Calculated properties

Crystal	Space group	Functional	Remark	Density of states within about 0.4 eV of the Fermi energy [states/eV per atom]
Y<sub>3</sub>ScO	Pm-3m	DFT-HSE06	-	0.999
L12 Pt<sub>3</sub>Cu	-	DFT-PBEsol	doubtful	0.833